First-principles data

IrRh₂CoAl₄ (112̄0) surface (#166), 4.2 Å film / GGA-PBEsol / work function: 4.88 eV
HfZr4Zn (P4/mmm), (110) surface, 8.9 Å film / r²SCAN / near-Fermi-level density of states (DOS, window half-width ≈ 0.2 eV): 1.522 states/eV per atom